Simulation summary

r2SCAN+rVV10 run on silicon (100)-(2×1) surface with one OH group and one hydrogen atom per dimer and the groups lined up on one side of the row, band of the symmetric C-H stretch of CH3 bonded to C (3 modes per cell) at the reacting site after the step O-H* + Hf(NEtMe)4 → O-Hf(NEtMe)3* + HNEtMe, simulation cell of 1.2 nm² (remark: not checked against measurements; this method's intensities are noisy on Si and Ge, and weak ones by twofold or more; the product may have lower forms) finished: infrared intensity per cell for polarization perpendicular to the surface = 9.8 km/mol